DFT results

formula, space group, system, theory, remark, result
manganese(II) aluminate spinel, "Fd-3m, #227", "neutral Al antisite on the Mn site, 28-atom cell", MS2, "doubtful: the moment doesn't fit the electron count, so bands are partly filled on this k-mesh", net spin magnetisation per cell 4.972 Bohr magnetons; maximum local spin moment 4.366 Bohr magnetons
Ni3Pb2S2, R-3m, "Sn substituting for Pb (site 2 of 2), under -1.5% of biaxial strain in the (0001) plane, 1 in 8", rSCAN, "doubtful: the moment doesn't fit the electron count, so bands are partly filled on this k-mesh", net spin magnetisation per cell 1.015 Bohr magnetons; maximum local spin moment 0.082 Bohr magnetons
SbNiO3, "R3, #146", "neutral missing Sb atom (site 2 of 2), 40-atom cell", RPBE, doubtful, net spin magnetisation per cell 0.267 Bohr magnetons; maximum local spin moment 1.481 Bohr magnetons
CdHgSSe, R3m, "As substituting for Se, 1 in 7", HSE03, -, net spin magnetisation per cell 1.002 Bohr magnetons; maximum local spin moment 0.178 Bohr magnetons
GeSi2N4, Cc, "B substituting for Si (site 2 of 2), 1 in 8", PBEsol, -, net spin magnetisation per cell 0.999 Bohr magnetons; maximum local spin moment 0.088 Bohr magnetons
indium gallium selenide (InGa3Se4), "P3m1, #156", "neutral missing In atom, 32-atom cell", PBE+D3, "doubtful: the moment doesn't fit the electron count, so bands are partly filled on this k-mesh", net spin magnetisation per cell 0.778 Bohr magnetons; maximum local spin moment 0.236 Bohr magnetons
indium zinc sulfide (ZnIn2S4), -, "neutral missing Zn atom in a sheet, 28-atom cell", PBE, "doubtful: the moment doesn't fit the electron count, so bands are partly filled on this k-mesh", net spin magnetisation per cell 1.875 Bohr magnetons; maximum local spin moment 0.324 Bohr magnetons
lead zirconate titanate 50/50 (Pb2ZrTiO6), "Amm2, #38", "N at the O position (next to 2 Zr), 16.7% N", LDA, -, net spin magnetisation per cell 0.927 Bohr magnetons; maximum local spin moment 0.600 Bohr magnetons
Ti3VSi4, Pmmm, "Mn substituting for Ti (site 2 of 3), 16.7% Mn", LDA, doubtful, net spin magnetisation per cell 0.986 Bohr magnetons
In3GaSe3S, P3m1, "neutral Ga-on-Se antisite (site 1 of 3), 32-atom cell", PBE+D3(BJ), "doubtful: the moment doesn't fit the electron count, so bands are partly filled on this k-mesh", net spin magnetisation per cell 0.556 Bohr magnetons; maximum local spin moment 0.082 Bohr magnetons
potassium zinc phosphide (K4ZnP2), "R-3m, #166", "neutral missing Zn atom, 28-atom cell", PBEsol+D3, -, net spin magnetisation per cell 2 Bohr magnetons; maximum local spin moment 0.775 Bohr magnetons
gallium aluminum nitride (GaAlN2), "R3m, #160", "neutral missing N atom (next to 3 Al and 1 Ga), 28-atom cell", PBEsol, -, net spin magnetisation per cell 0.926 Bohr magnetons; maximum local spin moment 0.051 Bohr magnetons
Ga3AlN4, P-43m, "neutral Al vacancy, 32-atom cell", PBE+D3(BJ), -, net spin magnetisation per cell 3 Bohr magnetons; maximum local spin moment 0.693 Bohr magnetons
magnesium zinc oxide (MgZn3O4), "P3m1, #156", "neutral missing Zn atom (site 4 of 6), 48-atom cell", PW91, "doubtful: the moment doesn't fit the electron count, so bands are partly filled on this k-mesh", net spin magnetisation per cell 1.748 Bohr magnetons; maximum local spin moment 0.345 Bohr magnetons
indium gallium sulfide (InGaS3), "R3c, #161", "Pb at the Ga position, 1 in 8", AM05, doubtful, net spin magnetisation per cell 0.219 Bohr magnetons; maximum local spin moment 0.030 Bohr magnetons
4H-germanium carbide, -, "neutral missing Ge atom (site 1 of 2), under -2% of biaxial strain in the (0001) plane, 32-atom cell", PBEsol, doubtful, net spin magnetisation per cell 0.438 Bohr magnetons; maximum local spin moment 0.125 Bohr magnetons